DFT results

Calculations on the (2-10) surface of Ga5SnSb3Te (P1) with r2SCAN+rVV10 yield a surface energy σ of 0.68 J/m^2.
With r2SCAN+DMFT at 600 K with a fixed double counting, we obtain for Co3Mn2Si (#194) (double counting: fixed, bands: r2scan, kelvin: 600) a resistivity change with the assumed scattering rate scaled by 0.1 of 5 %, a thermoelectric power factor S²σ of the paramagnetic phase at 600 K from DMFT of 0.1 μW/(cm K²) and an electronic contribution to the thermal conductivity of the paramagnetic phase at 600 K (DMFT) of 13.2 W/(m K).